Computed values

ωB97X-D3(BJ) predicts that gaseous LaCl3(py) (name: trichloro(pyridine)lanthanum) has a widest Cl–La–N angle of 102 deg.